DFT results

Calculations on B2SeS2 (No. 109) with HSE06 yield a calculated band gap of 3.00 eV.
With HSE06, we obtain for Ni2Rh2Zn (C2/m) a calculated band gap of 0.00 eV.
With HSE06, we obtain for Tl2Ce2PaS6 (No. 12) a calculated band gap of 2.07 eV.
Calculations on Pr2H2Br3Cl (No. 156) with r²SCAN+rVV10 (remark: 4f levels left out) yield a calculated band gap of 4.17 eV.
Calculations on Cs3AcNb2O8 (No. 164) with HSE06 yield a calculated band gap of 5.98 eV.
Calculations on Ca2Ag (Pnma) with r2SCAN yield a calculated band gap of 0.00 eV.
With r2SCAN, we obtain for Y3Ir2Sn3 (No. 63) a calculated band gap of 0.00 eV.
With HSE06, we obtain for Sr2NiFeO6 (No. 225) a calculated band gap of 0.00 eV.
Calculations on C12H8MnN10 (No. 2) with HSE06 yield a calculated band gap of 3.07 eV.
Calculations on MnCrCl6 (No. 5) with r²SCAN+U+rVV10 yield a calculated band gap of 0.52 eV.
Calculations on AgCuRhO4 (No. 74) with r²SCAN+U yield a calculated band gap of 0.00 eV.
With HSE06, we obtain for Li3PaZr2Se6 (C2/m) a calculated band gap of 0.00 eV.